Computed values

CoPt₃Si₄ in #6, (001)-plane biaxial strain: +0.5%
functional: r2SCAN
density of states within about 0.2 eV of the Fermi level: 0.255 states/eV per atom
energy relative to the unstrained cell: 0.758 meV/atom
mean in-plane stress, positive in tension: 1.696 GPa

YPbNI₂ in #187
functional: optB88-vdW
remark: doubtful
density of states within about 0.2 eV of the Fermi level: 0.248 states/eV per atom

PdIn in #221, at 9 gigapascals
functional: PBEsol
density of states within about 0.2 eV of the Fermi level: 0.313 states/eV per atom
mean Fermi velocity: 10.80 10⁵ m/s
melting point: 1775 K
experiment: PdIn (CsCl type, Pm-3m) at ambient pressure: melting point = 1285 °C

Cr₂Te₃ in #148, +2.4% strain applied along the [0001] axis
functional: PBEsol
remark: doubtful
density of states within about 0.2 eV of the Fermi level: 0.302 states/eV per atom
spin polarisation near the Fermi level: 44.71 %